Simulation summary

Calculations on Ga4SnSb2Te (I-42m) with a search for surface states (r²SCAN) (remark: may differ on a face or cut of like energy; a narrow gap among heavy atoms, without spin-orbit coupling) yield a theoretical extent of unoccupied surface states into the band gap of 0.00 eV, a theoretical energy by which filled surface states extend into the bandgap of 0.00 eV and a theoretical energy range of the band gap covered by surface states of 0.00 eV. With a search for surface states (r²SCAN), we obtain for CdAlSbTe (R3m) a theoretical extent of unoccupied surface states into the band gap of 0.00 eV, a theoretical energy by which filled surface states extend into the bandgap of 0.00 eV and a theoretical energy range of the band gap covered by surface states of 0.00 eV. Calculations on pyrite-type RuSe2 with a search for surface states (r²SCAN) yield a theoretical extent of unoccupied surface states into the band gap of 0.00 eV, a theoretical energy by which filled surface states extend into the bandgap of 0.20 eV and a theoretical energy range of the band gap covered by surface states of 0.20 eV. Calculations on Bi4V2O11 (P2_1/c) with a search for surface states (r²SCAN) yield a theoretical extent of unoccupied surface states into the band gap of 0.00 eV, a theoretical energy by which filled surface states extend into the bandgap of 0.35 eV and a theoretical energy range of the band gap covered by surface states of 0.35 eV. Calculations on wurtzite-stannite Cu2ZnGeS4 (Pmn21) with a search for surface states (r²SCAN) yield a theoretical extent of unoccupied surface states into the band gap of 0.00 eV, a theoretical energy by which filled surface states extend into the bandgap of 0.02 eV and a theoretical energy range of the band gap covered by surface states of 0.02 eV. With a search for surface states (r²SCAN), we obtain for MgGa2GeN4 (I-42m) a theoretical extent of unoccupied surface states into the band gap of 0.18 eV, a theoretical energy by which filled surface states extend into the bandgap of 0.35 eV and a theoretical energy range of the band gap covered by surface states of 0.53 eV. Calculations on TlBiO3 (R3c) with a search for surface states (r²SCAN) (remark: may differ on a face or cut of like energy; a learned potential puts a cut that couldn't be used 0.19 J/m² lower) yield a theoretical extent of unoccupied surface states into the band gap of 0.12 eV, a theoretical energy by which filled surface states extend into the bandgap of 0.07 eV and a theoretical energy range of the band gap covered by surface states of 0.19 eV. Calculations on InVO4-V with a search for surface states (r²SCAN) (remark: may differ on a face or cut of like energy) yield a theoretical extent of unoccupied surface states into the band gap of 0.22 eV, a theoretical energy by which filled surface states extend into the bandgap of 0.00 eV and a theoretical energy range of the band gap covered by surface states of 0.22 eV. Calculations on SrZr2O5 (Pnma) with a search for surface states (r²SCAN) (remark: may differ on a face or cut of like energy) yield a theoretical extent of unoccupied surface states into the band gap of 0.43 eV, a theoretical energy by which filled surface states extend into the bandgap of 0.13 eV and a theoretical energy range of the band gap covered by surface states of 0.57 eV. Calculations on Tl2MgSiSe4 (I-42m) with a search for surface states (r²SCAN+rVV10) yield a theoretical extent of unoccupied surface states into the band gap of 0.00 eV, a theoretical energy by which filled surface states extend into the bandgap of 0.00 eV and a theoretical energy range of the band gap covered by surface states of 0.00 eV. With a search for surface states (r²SCAN+rVV10), we obtain for CuN3 (I4_1/amd) a theoretical extent of unoccupied surface states into the band gap of 0.00 eV, a theoretical energy by which filled surface states extend into the bandgap of 0.07 eV and a theoretical energy range of the band gap covered by surface states of 0.07 eV. Calculations on InGa3N4 (Pmn21) with a search for surface states (r²SCAN+rVV10) (remark: may differ on a face or cut of like energy) yield a theoretical extent of unoccupied surface states into the band gap of 0.18 eV, a theoretical energy by which filled surface states extend into the bandgap of 0.09 eV and a theoretical energy range of the band gap covered by surface states of 0.27 eV.